An O atom (bonded to 1 In, 1 Ga and 1 Zn; 3.65 Å from the defect) at an O vacancy (charge 0; the missing O was bonded to 2 In and 2 Zn; nearest metals In at 2.1 Å, In at 2.1 Å, Zn at 2.5 Å, Zn at 2.6 Å and Ga at 3.7 Å) in InGaZnO$_4$ in a low-density amorphous state at 5.24 g/cm³ was studied in r2SCAN (remark: not checked against measurements; a learned potential made the glass; includes a lasting rearrangement of the glass; with the core hole its sign may differ), where its initial-state O 1s binding-energy shift (relative to its element's mean in the defect-free film) equals 0.47 eV and its initial-state O 1s binding-energy shift (relative to the same atom without the defect) equals -0.17 eV.